Computed values

crystal; symmetry; system; theory; result
ScCu4Ga3O8; P2/m, no. 10; cadmium replacing gallium (site 3 of 3), 1 in 6; r2SCAN; "length of lattice vector a 5.355 angstrom; lattice parameter b 3.092 angstrom; cell parameter along the c axis 11.39 angstrom; avg. dopant–NN distance (6 neighbors) 2.216 angstrom; ΔV/V (per-atom volumes) 3.861 %"
MgGd3O; R-3m, no. 166; cadmium replacing magnesium, 1 in 6; PBEsol; "length of lattice vector a 6.792 angstrom; cell parameter along the c axis 8.350 angstrom; avg. dopant–NN distance (12 neighbors) 3.390 angstrom; ΔV/V (per-atom volumes) -0.456 %"
Rh5CuAl4; P4/mmm, no. 123; -; r2SCAN; "length of lattice vector a 2.971 angstrom; cell parameter along the c axis 14.84 angstrom"
Zr2Sn2S7Se; Pm, no. 6; -; r2SCAN+D3(BJ); "length of lattice vector a 5.955 angstrom; lattice parameter b 7.341 angstrom; cell parameter along the c axis 6.465 angstrom"
Sc6Al2PO11; P1, no. 1; close pair; HSE06; "length of lattice vector a 8.628 angstrom; lattice parameter b 8.801 angstrom; cell parameter along the c axis 8.599 angstrom; minimum distance between the two phosphorus atoms 2.177 angstrom"
Ga6SbAs5; P31m, no. 157; -; r2SCAN; "length of lattice vector a 7.012 angstrom; cell parameter along the c axis 6.676 angstrom; ρ 5.343 g/cm3; average nearest-neighbor distance ⟨dNN⟩ 2.469 angstrom; min. internuclear distance 2.438 angstrom"
iron pernitride (FeN2); Pnnm, no. 58; zinc replacing iron, 1 in 8; r2SCAN; "length of lattice vector a 3.811 angstrom; lattice parameter b 4.631 angstrom; cell parameter along the c axis 2.639 angstrom; avg. dopant–NN distance (6 neighbors) 2.076 angstrom; ΔV/V (per-atom volumes) 3.251 %"
NKN (KNaNb2O6); Pm, no. 6; strontium replacing potassium, 1 in 4; r2SCAN; "length of lattice vector a 3.979 angstrom; lattice parameter b 3.970 angstrom; cell parameter along the c axis 7.935 angstrom; avg. dopant–NN distance (12 neighbors) 2.770 angstrom; ΔV/V (per-atom volumes) -1.552 %"
MgCdGe2P4; I-4, no. 82; silicon replacing phosphorus, 1 in 16; r2SCAN; "length of lattice vector a 5.774 angstrom; cell parameter along the c axis 10.75 angstrom; avg. dopant–NN distance (4 neighbors) 2.507 angstrom; ΔV/V (per-atom volumes) 0.703 %"
Fr2SiCl6; Fm-3m, no. 225; -; r2SCAN; length of lattice vector a 10.47 angstrom
YCu2Ga2; P4/nmm, no. 129; -; r2SCAN; "length of lattice vector a 4.072 angstrom; cell parameter along the c axis 10.13 angstrom"
Hf3TiN4; P4/mmm, no. 123; -; r2SCAN; "length of lattice vector a 3.160 angstrom; cell parameter along the c axis 8.946 angstrom"
SrBi2O6; P-31m, no. 162; ruthenium replacing bismuth, 25% Ru; HSE06; "length of lattice vector a 5.453 angstrom; cell parameter along the c axis 5.374 angstrom; avg. dopant–NN distance (6 neighbors) 1.948 angstrom; ΔV/V (per-atom volumes) -3.470 %"
Ca2Zn2In; P4/mbm, no. 127; magnesium replacing indium, 1 in 6; r2SCAN; "length of lattice vector a 7.683 angstrom; cell parameter along the c axis 4.138 angstrom; avg. dopant–NN distance (4 neighbors) 3.025 angstrom; ΔV/V (per-atom volumes) 0.525 %"
cubic boron monophosphide; -; chlorine replacing phosphorus, 1 in 27; r2SCAN; "length of lattice vector a 4.548 angstrom; avg. dopant–NN distance (4 neighbors) 2.227 angstrom; ΔV/V (per-atom volumes) 1.051 %"
Rh5PtAl6; C2/m, no. 12; tin replacing aluminum (next to 6 Al, 1 Pt and 7 Rh), 1 in 18; r2SCAN; "length of lattice vector a 4.138 angstrom; lattice parameter b 12.40 angstrom; cell parameter along the c axis 6.378 angstrom; avg. dopant–NN distance (14 neighbors) 2.831 angstrom; ΔV/V (per-atom volumes) 1.646 %"